{"compound": "ordered Ta0.75Nb0.25N", "space_group": "C2/c", "method": "r²SCAN", "ΔE_f [eV/atom]": -1.28}
{"compound": "GeZrO3", "space_group": "I4/m", "method": "r²SCAN+rVV10", "ΔE_f [eV/atom]": -2.55}
{"compound": "CdGeH3F3", "space_group": "Pmmm", "method": "SevenNet-l3i5 (machine-learned potential)", "ΔE_f [eV/atom]": -0.89}
{"compound": "AgCuSe", "space_group": "P4/nmm", "method": "vdW-DF-C09", "remark": "doubtful: it includes the strain energy of another functional's geometry", "ΔE_f [eV/atom]": -0.01}
{"compound": "Sb4Te2Se", "space_group": "R-3m", "method": "PBEsol", "ΔE_f [eV/atom]": -0.13}
{"compound": "Ca4As2S", "space_group": "P3m1", "method": "PBEsol", "ΔE_f [eV/atom]": -1.01}
{"compound": "2H-SiC", "system": "wurtzite starting geometry", "method": "AM05", "remark": "doubtful: it includes the strain energy of another functional's geometry", "ΔE_f [eV/atom]": -0.26, "experimental value": "SiC (phase not stated): formation enthalpy = -15.2 kcal/mol"}
{"compound": "K5NaS3", "space_group": "P-62m", "method": "r²SCAN", "remark": "doubtful: it includes the strain energy of another functional's geometry", "ΔE_f [eV/atom]": -1.08}
{"compound": "LuTaO4", "space_group": "P-4m2", "method": "r²SCAN", "remark": "doubtful: it includes the strain energy of another functional's geometry", "ΔE_f [eV/atom]": -3.45}
{"compound": "Al4N3P", "space_group": "Pm", "method": "PBE", "ΔE_f [eV/atom]": -0.98}
{"compound": "Ti4Fe2In5", "space_group": "P2/m", "method": "PBE", "ΔE_f [eV/atom]": -0.21}
{"compound": "Cu2CdHfO4", "space_group": "P-3m1", "method": "PBE", "ΔE_f [eV/atom]": -1.39}
{"compound": "SnCSi2O8", "space_group": "P3m1", "method": "PBE", "remark": "doubtful: it includes the strain energy of another functional's geometry", "ΔE_f [eV/atom]": -1.69}
{"compound": "GeBiSbTe4", "system": "ultrathin sheet", "method": "r²SCAN", "ΔE_f [eV/atom]": -0.13}
{"compound": "CoNiSi2Bi2", "space_group": "R3m", "method": "PBE", "ΔE_f [eV/atom]": 0.18}
{"compound": "zinc-blende TaN", "method": "MACE-MPA-0 (machine-learned potential)", "ΔE_f [eV/atom]": -0.86, "experimental value": "TaN (hexagonal): formation enthalpy = -252.5 kJ/mol"}
{"compound": "W2S3Te", "space_group": "P-6m2", "system": "P3m1 order with 15% unlike pairs", "method": "LDA", "ΔE_f [eV/atom]": -0.73}
{"compound": "NaLiNb2Se6", "space_group": "R3", "method": "PBE", "ΔE_f [eV/atom]": -0.73}
{"compound": "Sr2TiCrTe6", "space_group": "P-3m1", "method": "MACE-MPA-0 (machine-learned potential)", "ΔE_f [eV/atom]": -0.84}
{"compound": "WGeSi", "space_group": "C2/m", "method": "MACE-MPA-0 (machine-learned potential)", "ΔE_f [eV/atom]": -0.15}
{"compound": "In6AlN2As5", "space_group": "Cm", "method": "r²SCAN", "ΔE_f [eV/atom]": -0.24}
{"compound": "Na2CoF4", "space_group": "P21/c", "method": "PBE+U", "ΔE_f [eV/atom]": -2.67}
{"compound": "Ca3InMnO6", "space_group": "C2/c", "method": "PBE+U", "ΔE_f [eV/atom]": -2.68}
{"compound": "GaBP2", "space_group": "R3m", "method": "PBEsol+D3(BJ)", "ΔE_f [eV/atom]": -0.11}
{"compound": "In4GaAlAs6", "space_group": "Cm", "method": "r²SCAN", "ΔE_f [eV/atom]": -0.42}
{"compound": "Sc2RuFeO6", "space_group": "C2/m", "method": "r²SCAN", "ΔE_f [eV/atom]": -2.05}
{"compound": "Ni2PAs", "space_group": "Amm2", "method": "PBEsol", "ΔE_f [eV/atom]": -0.40}
{"compound": "Nb5CN4", "space_group": "P-6m2", "method": "PBEsol", "ΔE_f [eV/atom]": -1.17}
{"compound": "TaSnMo2Se8", "space_group": "P-6m2", "method": "rVV10", "remark": "doubtful: it includes the strain energy of another functional's geometry", "ΔE_f [eV/atom]": -0.41}
{"compound": "Cu2InGaS4", "space_group": "I-4", "method": "PET-MAD-S 1.6 (machine-learned potential)", "ΔE_f [eV/atom]": -0.70}
{"compound": "GeGa2Se2Te2", "space_group": "I-4m2", "method": "SevenNet-0 (machine-learned potential)", "ΔE_f [eV/atom]": -0.14}
{"compound": "In4Te2SeS", "space_group": "Pm", "method": "LDA", "remark": "doubtful: it includes the strain energy of another functional's geometry", "ΔE_f [eV/atom]": -0.38}